compound, system, method, remark, O 1s XPS binding energy shift (initial-state approximation) referenced to the mean of all O sites in the defect-free film [eV], "initial-state contribution to the O 1s binding energy shift, referenced to the same atom with no defect present [eV]"
amorphous form of InGaZnO4, "O atom (bonded to 2 In, 1 Ga and 1 Zn; 3.69 Å from the defect) at an O vacancy (charge 0; the missing O was bonded to 1 In and 3 Ga; nearest metals Ga at 1.8 Å, Ga at 2.3 Å, Ga at 2.3 Å, In at 2.4 Å and Ga at 3.6 Å)", DFT-r2SCAN, not checked against measurements; a learned potential made the glass; it may ionize in a larger cell; with the core hole its sign may differ, -0.07, 0.29